lacunar spinel GaSe₈Ta₄, after r2SCAN structural relaxation | PBEsol + Boltzmann transport with a constant mean free path (remark: the same calculation in r2SCAN missed its lab check) | single-band carrier concentration at 295 K from the absolute value of the mean RH 0.556 ×10²² cm⁻³ | Hall mobility per nm of mean free path at 295 K 2.31 cm² V⁻¹ s⁻¹
interstitial H in amorphous In-Zn oxide (In:Zn = 1:1), 162-atom sample no. 1 | DD-PBE0 + transition-state theory with r²SCAN prefactors (remark: a learned potential made the glass; the activation energy is too high, to judge by measurements) | defect diffusivity at 100 °C in charge state +1, as log10(D in cm²/s) -16.2 | defect diffusivity at 200 °C in charge state +1, as log10(D in cm²/s) -13.1 | defect diffusivity at 300 °C in charge state +1, as log10(D in cm²/s) -11.2 | defect diffusivity at 400 °C in charge state +1, as log10(D in cm²/s) -9.8
a-Si₃N₄ with an areal density of 4.3 per nm² for NH₂ and 4.3 per nm² for NH, reaction N-H* + HfCp(NMe2)3 → N-Hf(C5H5)(NMe2)2* + HNMe2 (HfCp(NMe2)3 = (cyclopentadienyl)tris(dimethylamido)hafnium) at a full inhibitor layer of benzotriazole (bound by benzotriazole + NH2* → C6H4N3* + NH3; 3.4 per nm²), less one molecule per cell,, lateral cell area 1.16 nm², under 10 Pa of gas | transition-state theory on optB88-vdW//r²SCAN+rVV10 (remark: not checked against measurements; its edge-sharing tetrahedra may be unusually reactive; one patch of a glass that a learned potential made; the slab has a lower form; with estimated vibrations) | log10(net TOF / s⁻¹) at 150 °C, without competing reactions -12.1 | log10(net TOF / s⁻¹) at 250 °C, without competing reactions -11.0 | log10(net TOF / s⁻¹) at 350 °C, without competing reactions -10.2
pristine (110) facet of Mo, ordered monolayer of the thiol C18H38S (R-SH → RS* + ½ H2, R = octadecyl) | BEEF-vdW on rev-vdW-DF2 geometries (remark: not checked against measurements; a small difference, which magnifies errors) | energy change per molecule added on taking the packing density from 3.58 to 4.09 per nm² (negative if energy is released) -3.1 eV | energy change per molecule added on taking the packing density from 4.09 to 4.77 per nm² (negative if energy is released) -2.8 eV
(110) surface of fluorite AuAl₂ with one Cl adatom per cell, surface unit cell of area 153 Å² | LAK + Boltzmann transport (remark: the same calculation in r2SCAN missed its lab check on pure metals; the bare face reconstructs in this cell) | surface diffuseness 1 − p (0 = fully specular) 0.380 | Δρ·d per surface, thick-film limit, averaged over current directions 6.75 μΩ cm nm | surface-scattering contribution to the resistivity–thickness product per surface, thick-film limit, current along [11̄0] 5.06 μΩ cm nm | surface-scattering contribution to the resistivity–thickness product per surface, thick-film limit, current along [001] 8.45 μΩ cm nm | σ_diff per defect 15.2 Å² | surface-defect resistivity increase times thickness, referred to the clean surface, per 1 nm⁻² of defects 2.70 μΩ cm nm
gas-phase dissociation Mo(PMe3) → Mo + PMe3 | ωB97M-V//ωB97X-D3(BJ) (remark: not checked against measurements; a ground state's spin is unsure) | dissociation energy at 0 K 0.39 eV
hydroxylated (111) facet of bixbyite-structured In₂O₃ with 3.4 bridged OH groups/nm², band of the antisymmetric Hf-Cl stretch of Cl bonded to Hf (mixed with the skeletal bend at In bonded to six O; antisymmetric In-O stretch of OH bonded to three In; the lower in wavenumber of 2 such; one mode per cell) at the reacting site after the step O-H* + HfCl4 → O-HfCl3* + HCl, cell covering 1.8 square nanometres | r²SCAN+rVV10 (remark: the product may have lower forms; less sure, as it couples to atoms that were held) | contribution of the assigned motion to the band 48 %
gas-phase dissociation PhCF3⁺ → Ph⁺ + CF3, parent molecule: trifluoromethylbenzene | ωB97M-V//ωB97X-D3(BJ) (remark: not checked against measurements) | reaction energy for dissociation at 0 K 3.36 eV
the aqueous cleavage of the Si-O bond of C6H18O3Si3 (SMILES C[Si]1(C)O[Si](C)(C)[O:2][Si:1](C)(C)O1, between its mapped atoms) by acid hydrolysis with H3O⁺, 3 further explicit waters, etchant at 1 mol/L, an alternative to the lowest path found, associative path | ωB97M-V/C-PCM//B3LYP-D4 (remark: this method missed its lab check; probably too high, as the hydronium must stay beside the bond) | Gibbs energy of activation at 25 °C taken as the largest increase from the reactants or any preceding minimum 93.9 kJ mol⁻¹
substitutional P on the S site in freestanding 1T-ZrS₂ monolayer | HSE06 (remark: a lower bound, as the guest's own compounds aren't counted; not checked against measurements) | formation energy in the neutral charge state in the Zr-rich limit, with P referenced to black P 0.41 eV | formation energy in the neutral charge state in the S-rich limit, with P referenced to black P 3.05 eV
reactant complex of the gas-phase reaction Mo(MeCp)(CO)(NO) + cyclo[NHSiH2NHSiH2] → MoH(cyclo[NSiH2NHSiH2])(MeCp)(CO)(NO), singlet; second reactant: a molecular model of a silazane ring of two Si; surface modeled: silicon nitride | ωB97M-V//ωB97X-D3(BJ) (remark: not checked against measurements; a structure keeps a stray imaginary mode) | enthalpy at 298 K with respect to the infinitely separated reactants -162.0 kJ mol⁻¹
conversion of Al(N(CH₃)₂)3 and TaCl₅ into Al(N(CH₃)₂)3Cl and TaCl₄ (all adsorbed) on the aluminum-terminated (110) face of Al₃Ta | harmonic transition-state theory on optB88-vdW//rev-vdW-DF2 (remark: the same calculation in rev-vdW-DF2 missed its lab check on barriers) | log10 of the forward rate coefficient in s⁻¹ per surface site at 200 °C, for unit coverages of the reactants 1.2 | log10 of the forward rate coefficient in s⁻¹ per surface site at 300 °C, for unit coverages of the reactants 3.3 | log10 of the forward rate coefficient in s⁻¹ per surface site at 400 °C, for unit coverages of the reactants 4.8
pristine (100) surface of TiN, bis(ethylcyclopentadienyl)ruthenium adsorbed on a full inhibitor layer of benzenethiol (bound by PhSH → C6H5S* + ½ H2; 2.8 per nm²), lateral cell area 1.78 nm², under 10 Pa of gas | transition-state theory on r²SCAN+rVV10 (remark: not checked against measurements; with estimated vibrations) | log10 θ_mol,eq (fractional, non-reactive) at 250 °C -7.4
anatase TiO₂:Y,Cl (1 Y replacing Ti, 1 Cl replacing O, 8-formula-unit cell), stress-free P1 structure, lowest-energy arrangement identified, parent anatase axes, a ≤ b | LDA (remark: not checked against measurements; functionals give different space groups; the cell is polar, so this may be a frozen ferroelectric's response; includes local shifts around the defects) | ionic polarisation using formal charges 8.6 μC/cm2
free-standing (111) slab of polar orthorhombic (Pca21) HfO₂ with 5 cation layers, polar c axis, coverage of 4 HF per 45 Å² on each face | r²SCAN+rVV10 (remark: not checked against measurements) | vertical distance from cation layer 1 to cation layer 2, counted from the surface with positive bound charge 3.033 angstrom | vertical distance from cation layer 2 to cation layer 3, counted from the surface with positive bound charge 2.946 angstrom | vertical distance from cation layer 3 to cation layer 4, counted from the surface with positive bound charge 2.960 angstrom | vertical distance from cation layer 4 to cation layer 5, counted from the surface with positive bound charge 2.945 angstrom
EtSH adsorbed on a free monolayer of MoS2, adsorbed as the whole molecule, 0.72 per square nanometre | HSE06-D3//r²SCAN+rVV10 (remark: not checked against measurements) | E_ads (negative for stable adsorption) -0.48 eV
α-cristobalite SiO₂(101) surface with 4.9 single silanols/nm², etch step (*O)3Si(NH2) + HCl(g) → (*O)2SiCl(NH2) + *OH (HCl breaking the Si-O back bond), computational cell spanning 1.63 nm² in the surface plane | HSE06-D3(BJ)//r²SCAN+rVV10 with a CCSD(T) cluster correction (remark: r2SCAN+rVV10 missed its lab check on barriers) | Ea (from the adsorbed state) 1.63 eV | relative TS energy (separated reactants = 0) 1.25 eV | reverse barrier height 0.12 eV | Ea,overall (largest value of later-state energy minus earlier-state energy) 1.63 eV
an intermediate of the gas-phase ligand exchange Ru(EtCp)2 + AlCl3 → Ru(EtCp)Cl + Al(EtCp)Cl2, singlet, with both the old and the new bonds | PW6B95-D3(BJ)//ωB97X-D3(BJ) (remark: not checked against measurements) | enthalpy at 298 K with respect to the infinitely separated reactants 37.7 kJ mol⁻¹
aqueous cleavage of the Ge-O bond of GeH3-OH by H2O2 (keeping its O-O bond), with 3 extra explicit water molecules and 1 M etchant, via an associative route | PBE0-D3(BJ)/SMD//B3LYP-D4 (remark: this method missed its lab check; the change with temperature is unreliable) | lg(k/s⁻¹) per bond from Eyring theory at 80 °C and c(etchant) = 1 mol/L -0.6
pristine Ru(0001) slab, band of the symmetric Ru-N stretch of NH bonded to N and two Ru (mixed with the skeletal bend at NH bonded to N and two Ru; skeletal bend at Ru bonded to N and 9 Ru; one mode per cell) at the reacting site after the step N2H4 → NHNH2* + H* (N2H4 dissociates at a bond to H), cell covering 1.0 square nanometres | rev-vdW-DF2 (remark: not checked against measurements; the product may have lower forms) | surface-normal component of the infrared intensity per cell 0.4 km/mol
gaseous SiPhF3, name: trifluoro(phenyl)silane | ωB97M-V//ωB97X-D3(BJ) | change in cation energy upon geometry optimization from the neutral structure -0.23 eV
pair of neutral B and Rb atoms in vacuum, spin treatment: unrestricted, state: lowest found | scalar-relativistic r²SCAN | Nα − Nβ at R = 0.9 Å 2 | Nα − Nβ at R = 1 Å 2 | Nα − Nβ at R = 1.1 Å 2 | Nα − Nβ at R = 1.2 Å 2 | Nα − Nβ at R = 1.3 Å 2 | Nα − Nβ at R = 1.4 Å 2
tetragonal O₂Zr, Cr interstitial (Crᵢ) | r²SCAN with HSE06 band edges (remark: a lower state may be missing; a charge may not be stable; such peaks were too low in GaN) | PL band maximum ħω_max for radiative capture of a VBM hole in charge state +2 2.78 eV
O-WF₅*-bearing amorphous Al₂O₃ surface with 7.2 OH per nm², made by O-H* + WF₆ → O-WF₅* + HF, H2 adsorbed, cell footprint 1.11 nm² | r²SCAN+rVV10 (remark: not checked against measurements; one patch of a glass that a learned potential made; the precursor's own reaction is doubtful; the slab has a lower form) | ΔE_ads for the molecularly adsorbed state (negative = stable) -0.15 eV
gaseous InMeCl, name: chloro(methyl)indium | ωB97M-V//ωB97X-D3(BJ) | In 5s AO contribution to the ionized MO (vertical ionization) 33 % | In 5p AO contribution to the ionized MO (vertical ionization) 25 % | C 2p AO contribution to the ionized MO (vertical ionization) 20 % | Cl 3p AO contribution to the ionized MO (vertical ionization) 12 % | fraction of the vertically ionized orbital outside the occupied free-atom shells 7 % | RMS radius of the vertically ionized orbital 2.0 angstrom
oxygen interstitial in a TaN(001)/amorphous SiO₂/TaN(001) sandwich with 4.0 additional oxygen atoms per nm², distance 8.3 Å to the electrode's outermost atomic plane, interface 1, in the a-SiO₂ layer, 8.0×10¹³ cm⁻² | r2SCAN (remark: one site in one model; the defect moves or rebonds away from this site; includes a wider rearrangement of the stack; a lone defect's would differ; only one void was searched; not checked against measurements) | defect formation energy at the electrode Fermi level, referenced to O₂ molecules -3.13 eV
4-atom nickel nucleus on the surface of monolayer WS₂, putative global minimum, unreacted with the surface | r²SCAN+rVV10 (remark: this method missed its lab check) | Eb = [n E_adatom/slab − E_cluster/slab − (n − 1) E_slab]/n 0.13 eV | detachment energy of one atom to an isolated adatom 0.18 eV | per-atom energy with the bulk metal as zero 1.73 eV | mean adsorption energy per atom relative to free atoms (positive = exothermic) 3.12 eV | ΔE of fission into supported clusters of size 2 and 2 0.33 eV
organosilicate glass (SiCOH) with CH3/Si = 1/3 (Si₃₀C₁₀O₅₅H₃₀ model), reaction Si-CH3 + HF → Si-F + CH4 of one molecule with one Si-CH3 bond, attack at the Si of one SiO3C1 unit, 1.83 Å bond picked for low final-state energy, leaving C attached to 3 H and 1 Si at 110°, 111° and 112° to this bond | r²SCAN+rVV10 (remark: this method missed its lab check on reaction energies; the glass is a bond-switching model) | Gibbs energy of reaction ΔrG (25 °C, by-product as a free gas, all partial pressures 1 bar) -1.61 eV | Gibbs energy of reaction ΔrG (400 °C, by-product as a free gas, all partial pressures 1 bar) -1.57 eV | Gibbs energy of reaction ΔrG (900 °C, by-product as a free gas, all partial pressures 1 bar) -1.49 eV
supported Sn_4 cluster on bare θ-TaN(0001), Ta-terminated, most stable three-dimensional or standing geometry | PBEsol | shortest Sn-Sn bond length in the cluster 2.91 angstrom | distance to the nearest surface Ta atom 2.73 angstrom | net Bader charge of the cluster -0.70 e | cluster net spin magnetic moment from Hirshfeld analysis 0.0 μB | binding energy of the cluster to the surface, relative to the free cluster in the same frozen geometry (positive if bound) 10.10 eV
Cu₂O(100) with 5.6 bridging OH/nm² (model of native copper oxide), reaction [C5H7O2]* + Ru(EtCp)2 → EtCp* + [C5H7O2]Ru(EtCp)* (Ru(EtCp)2 = bis(ethylcyclopentadienyl)ruthenium) at a full inhibitor layer of acetylacetone (enol) (bound by Hacac + OH* → C5H7O2* + H2O; 2.8 per nm²), cell footprint 1.43 nm² | optB88-vdW//r²SCAN+rVV10 (remark: not checked against measurements) | reaction energy from the separated reactants to the adsorbed products 1.62 eV
gaseous 4-MeC6H4NH2⁺, doublet, cation of: 4-methylaniline | ωB97X-D3(BJ) | lowest Hirshfeld spin population on one C atom that bears no H 0.13 | highest Hirshfeld spin population on one C atom that bears no H 0.27 | min. Hirshfeld spin on one CH group -0.01 | highest Hirshfeld spin population on one CH group 0.15 | Hirshfeld group spin population ρ_spin(CH₃) 0.07
dissociative (e,2e) reaction of gas-phase TaHCl leading to neutral TaCl and the H⁺ ion | ωB97M-V//ωB97X-D3(BJ) (remark: not checked against measurements; includes a large, rough spin-orbit shift; a ground state's spin is unsure) | thermochemical threshold at 0 K 16.22 eV